Compound; Space group; Functional; Result
Nb₆CoGa₂; P6̄2m, hexagonal; r2SCAN; resistivity times mean free path along worst axis 29.4 ×10⁻¹⁶ Ω m²
ZrTi2Ni4As4; Pm; r2SCAN; resistivity times mean free path along worst axis 142 ×10⁻¹⁶ Ω m²
Sc₃Rh₄P₄; Immm, orthorhombic; r2SCAN; resistivity times mean free path along worst axis 43.9 ×10⁻¹⁶ Ω m²
SrAu₉Al₃; C2/m, monoclinic; r2SCAN; resistivity times mean free path along worst axis 18.4 ×10⁻¹⁶ Ω m²
PtPb₄; P4/nbm, tetragonal; r2SCAN; resistivity times mean free path along worst axis 17.2 ×10⁻¹⁶ Ω m²
Eu₂AlTiO₆; P2₁/c, monoclinic; r2SCAN; "resistivity times mean free path along worst axis 219 ×10⁻¹⁶ Ω m²; spin polarisation of current 100 %"
Ca₃InSn₂; P4/mmm, tetragonal; r2SCAN; resistivity times mean free path along worst axis 29.1 ×10⁻¹⁶ Ω m²
MgAu₃Ga; Pmmn, orthorhombic; r2SCAN; resistivity times mean free path along worst axis 13.6 ×10⁻¹⁶ Ω m²
Pd₈Ga; I4/mmm, tetragonal; r2SCAN; resistivity times mean free path along worst axis 9.48 ×10⁻¹⁶ Ω m²
YFeNi₄; P6̄m2, hexagonal; r2SCAN; "resistivity times mean free path along worst axis 15.3 ×10⁻¹⁶ Ω m²; spin polarisation of current 43 %"
RuIr₅Ga₆; Immm, orthorhombic; r2SCAN; resistivity times mean free path along worst axis 20.0 ×10⁻¹⁶ Ω m²
1H-CaAlSi; P6̄m2, hexagonal; r2SCAN; resistivity times mean free path along worst axis 26.9 ×10⁻¹⁶ Ω m²
La₃Ni₂Pt₁₃; P6/mmm, hexagonal; r2SCAN; "resistivity times mean free path along worst axis 14.6 ×10⁻¹⁶ Ω m²; spin polarisation of current 3 %"
BaPd₄SnP₂; P4/mmm, tetragonal; r2SCAN; resistivity times mean free path along worst axis 35.1 ×10⁻¹⁶ Ω m²
Mg₂TaNbN₄; P2/m, monoclinic; r2SCAN; resistivity times mean free path along worst axis 42.6 ×10⁻¹⁶ Ω m²
Sc₂Cu₂Ga; P4/mbm, tetragonal; r2SCAN; resistivity times mean free path along worst axis 16.1 ×10⁻¹⁶ Ω m²